First-principles data

Compound, Symmetry, System, Method, Remark, D(E) averaged from about 0.4 eV below to about 0.4 eV above EF [states/eV per atom]
Mn₅Si₃, P6₃/mcm, "under biaxial strain of +1% in the (0001) plane, other dimensions fixed", PBEsol, "doubtful: the average over energy may be far from the value at the Fermi level itself, and can even change the other way", 1.209